Simulation summary

crystal; case; method; remark; result
gas-phase reaction HfCl4 + Si(OH)(OSiH3)3 → Hf(OH)Cl3 + SiCl(OSiH3)3; "second reactant: a molecular model of a lone silanol; surface modeled: silica"; PBE0-D3(BJ)//ωB97X-D3(BJ); not checked against measurements; 298 K reaction enthalpy 24.0 kJ mol⁻¹
the gas-phase reaction BH2OH → BHOH + H; -; rev-vdW-DF2//PBE0-D3(BJ); not checked against measurements; ΔH_298K of reaction 426.7 kJ mol⁻¹
gas-phase oxidative addition of SiH4 to Rh(CH2CHCH2)(CO) to form RhH(CH2CHCH2)(SiH3)(CO); -; PBE0-D3(BJ)//ωB97X-D3(BJ); "the same calculation in ωB97M-V missed its lab check on transition metals' reaction enthalpies; the bond is only partly broken in the product"; 298 K reaction enthalpy -136.5 kJ mol⁻¹
silylation channel of the gas-phase VOCl3 + Si2H6 reaction leading to VO(SiH3)Cl2 + SiH3Cl; -; ωB97M-V//ωB97X-D3(BJ); "not checked against measurements; a species has a lower, rearranged form"; "298 K reaction enthalpy -7.1 kJ mol⁻¹; reaction Gibbs energy Δ_rG at 100 °C and 1 bar -13.2 kJ mol⁻¹; reaction Gibbs energy Δ_rG at 200 °C and 1 bar -14.2 kJ mol⁻¹; reaction Gibbs energy Δ_rG at 300 °C and 1 bar -15.1 kJ mol⁻¹; reaction Gibbs energy Δ_rG at 400 °C and 1 bar -16.0 kJ mol⁻¹"
gas-phase reaction CH3C(CH2)CH3 → CH3CCH2 + CH3; -; r2SCAN+rVV10//PBE0-D3(BJ); not checked against measurements; ΔH_298K of reaction 378.7 kJ mol⁻¹
gas-phase reaction AsH2(OiPr) → AsH2(OH) + propene; -; CCSD(T)//PBE0-D3(BJ); not checked against measurements; ΔH_298K for the reaction 67.7 kJ mol⁻¹
gas-phase reaction CF3CHCHC(CF3)O → CF3CHCHCO + CF3; -; ωB97M-V//PBE0-D3(BJ); not checked against measurements; ΔH_298K of reaction 328.8 kJ mol⁻¹
gas-phase reaction ZnEt2 + NH3 → ZnEt(NH2) + C2H6; -; r2SCAN-D4//PBE0-D3(BJ); not checked against measurements; ΔH_298K for the reaction -50.5 kJ mol⁻¹
the gas-phase reaction TaI5 → TaI4 + I; -; CCSD(T)//PBE0-D3(BJ); not checked against measurements; ΔH_298K of reaction 181.5 kJ mol⁻¹
gas-phase proton-transfer reaction SiH2Cl2 + HN(CH3)2 → SiHCl2N(CH3)2 + H2; -; CCSD(T)//ωB97X-D3(BJ); -; 298 K reaction enthalpy -68.3 kJ mol⁻¹
the gas-phase silylation ScBr3 + SiH2Cl2 → Sc(SiHCl2)Br2 + HBr; -; CCSD(T)//ωB97X-D3(BJ); not checked against measurements; 298 K reaction enthalpy 153.4 kJ mol⁻¹
gas-phase ligand-exchange pathway from Pt(acac)2 + AlH3 to PtH(acac) + AlH2(acac); acac: acetylacetonate; PBE0-D3(BJ)//ωB97X-D3(BJ); not checked against measurements; 298 K reaction enthalpy -94.2 kJ mol⁻¹
gas-phase reaction SnH3(OtBu) → SnH3(OH) + Me2C=CH2; -; r2SCAN-D4//PBE0-D3(BJ); not checked against measurements; ΔH_298K for the reaction 60.8 kJ mol⁻¹
gas-phase reaction Al(hfac)(CH3)2 → Al(hfac)(CH2) + CH4; hfac: hexafluoroacetylacetonate; PBE0-D3(BJ); "not checked against measurements; a ground state's spin is unsure"; "ΔH_298K of reaction 230.1 kJ mol⁻¹; entropy change of the reaction at 298 K and 1 bar 127 J/(mol K)"
gas-phase reaction Mg(tBu)2 → MgH(tBu) + Me2C=CH2; -; r2SCAN-D4//PBE0-D3(BJ); not checked against measurements; ΔH_298K for the reaction 60.2 kJ mol⁻¹
gas-phase reaction BH2I → BH + HI; -; r2SCAN-D4//PBE0-D3(BJ); "not checked against measurements; the program warned about an electronic state"; ΔH_298K for the reaction 436.8 kJ mol⁻¹
gas-phase oxidative addition of SiH4 to Ru(C6H6) to form RuH(C6H6)(SiH3); -; CCSD(T)//ωB97X-D3(BJ) (ωB97X-V for some structures); the same calculation in ωB97M-V missed its lab check on transition metals' reaction enthalpies; 298 K reaction enthalpy -183.9 kJ mol⁻¹
silylation channel of the gas-phase MoO2Cl2 + Si2Cl6 reaction leading to MoO2(SiCl3)Cl + SiCl4; -; CCSD(T)//ωB97X-D3(BJ); "not checked against measurements; a species has a lower, rearranged form"; 298 K reaction enthalpy 23.8 kJ mol⁻¹
gas-phase reaction Rh(EtCp)(C2H4)2 + NH3 → Rh(NH2)(C2H4)2 + EtCpH; -; r2SCAN-D4//PBE0-D3(BJ); not checked against measurements; ΔH_298K for the reaction 197.7 kJ mol⁻¹
gas-phase reaction Si(CH3)3(OC(CH3)(CHC(CH3)(O))) → Si(CH2)(CH3)(OC(CH3)(CHC(CH3)(O))) + CH4; -; CCSD(T)//PBE0-D3(BJ); not checked against measurements; ΔH_298K of reaction 137.1 kJ mol⁻¹
gas-phase reaction cyclo[C(CH3)CH2CH2CHCHCH] → cyclo[C(CH2)CH2CHCHCHCH] + H2; -; CCSD(T)//PBE0-D3(BJ); not checked against measurements; ΔH_298K of reaction 115.2 kJ mol⁻¹
gas-phase abstraction Ru(EtCp)2 + H → Ru(cyclo[C(CH2CH2)CHCHCHCH])(EtCp) + H2; -; PW6B95-D3(BJ)//ωB97X-D3(BJ); the same calculation in ωB97M-V missed its lab check on transition metals' reaction enthalpies; 298 K reaction enthalpy -13.6 kJ mol⁻¹
gas-phase reaction HfI4 + SiH(OSiH3)3 → HfHI3 + SiI(OSiH3)3; "second reactant: a molecular model of a hydride; surface modeled: silica"; ωB97M-V//ωB97X-D3(BJ); not checked against measurements; "298 K reaction enthalpy 99.8 kJ mol⁻¹; reaction Gibbs energy Δ_rG at 100 °C and 1 bar 89.8 kJ mol⁻¹; reaction Gibbs energy Δ_rG at 200 °C and 1 bar 86.6 kJ mol⁻¹; reaction Gibbs energy Δ_rG at 300 °C and 1 bar 83.3 kJ mol⁻¹; reaction Gibbs energy Δ_rG at 400 °C and 1 bar 79.9 kJ mol⁻¹"
gas-phase reaction InH3 + H2S → InH2(SH) + H2; -; ωB97M-V//PBE0-D3(BJ); not checked against measurements; "ΔH_298K for the reaction -80.2 kJ mol⁻¹; ΔG (298 K, 1 bar) -76 kJ mol⁻¹; ΔG (500 K, 1 bar) -74 kJ mol⁻¹; ΔG (700 K, 1 bar) -73 kJ mol⁻¹"